First-principles data

With HSE06 on r2SCAN geometries, we obtain for a Zn atom (bonded to 4 O; 3.71 Å from the defect) at an O vacancy (charge 0; the missing O was bonded to 3 In and 1 Zn; nearest metals In at 1.5 Å, In at 2.0 Å, In at 2.4 Å, Zn at 2.5 Å and Zn at 3.1 Å) in amorphous InGaZnO4 (a-InGaZnO4) (remark: such values missed their lab check; a learned potential made the glass) a quadrupole coupling C_Q of ⁶⁷Zn of 21.4 MHz.
With DLPNO-CCSD(T)/CBS//B3LYP-D4 plus ωB97M-V/SMD solvation with no outer waters, we obtain for the formation of [In(C4H13N3)(H2O)3]³⁺ from [In(H2O)6]³⁺ and C4H13N3 in aqueous solution with release of 3 H2O (ligand, in any protonation state: diethylenetriamine) (remark: the same calculation in ωB97M-V/SMD missed its lab check; the method's mean absolute error on like measurements is 9.5 log units) a log10 of the binding constant at 25 °C of 27.5.